DFT results

formula; space group; system; functional; energy difference ΔE with respect to the unstrained lattice [meV/atom]; mean in-plane normal stress in the tension-positive convention [GPa]
zinc telluride (ZnTe); P63mc; -1% biaxial strain in the (0001) plane; DFT-r2SCAN; 2.126; -1.177